Computed values

| Compound | Symmetry | System | Functional | Remark | Result |
|---|---|---|---|---|---|
| monoclinic Cu2TeBr8 | C2/m, no. 12 | - | r2SCAN+rVV10 | - | theoretical least direct gap 0.40 eV; theoretical band gap with spin-orbit coupling 0.33 eV |
| Ho0.508Y0.492N | Fm-3m, no. 225 | substitutionally disordered alloy | hybrid DFT (HSE06) | 4f levels left out | theoretical least direct gap 1.46 eV; theoretical gap bowing -0.01 eV |
| Hg2BeTe3 | Cmc21 | - | r2SCAN+rVV10 | - | theoretical least direct gap 0.81 eV; theoretical band gap with spin-orbit coupling 0.56 eV |
| 2H delafossite YCuO2 | - | - | DFT (r2SCAN) | - | theoretical least direct gap 3.02 eV |
| orthorhombic beryllium silicon nitride | Pna2_1, no. 33 | - | DFT (r2SCAN) | - | theoretical least direct gap 5.96 eV |
| monoclinic MnV5O12 | C2, no. 5 | - | DFT (r2SCAN) | - | theoretical least direct gap 0.21 eV |
| Ga3AlP4 | I-42m | - | DFT (r2SCAN) | - | theoretical least direct gap 1.93 eV |
| hexagonal Ba3SrNb2O9 | P6_3/m, no. 176 | - | DFT (r2SCAN) | - | theoretical least direct gap 4.12 eV |